| compound | system | theory | remark | log10(R_Ru(0001)/R_SiOCH) for uptake at 150 °C | log10(R_Ru(0001)/R_SiOCH) for uptake at 250 °C | log10(R_Ru(0001)/R_SiOCH) for uptake at 350 °C |
|---|---|---|---|---|---|---|
| bare Ru(0001) surface versus a methylated amorphous SiO2 surface used to model SiOCH, with 2.8 Si-CH3 and 1.4 OH per nm² | initial uptake of bis(2,4-dimethylpentadienyl)ruthenium after the inhibitor bis(dimethylamino)dimethylsilane (100 Pa; a full layer wherever it stays), precursor partial pressure 10 Pa | transition-state theory on rev-vdW-DF2//r2SCAN+rVV10 (no better than guessing on published processes) | this method missed its lab check on sticking probabilities; first steps on ideal surfaces, not a film's selectivity; one patch of a glass that a learned potential made; the slab may have a lower form; this approach missed its lab check on selectivity; uptake on Ru(0001) may be too high; uptake on SiOCH is rough | 10.1 | 7.8 | 6.2 |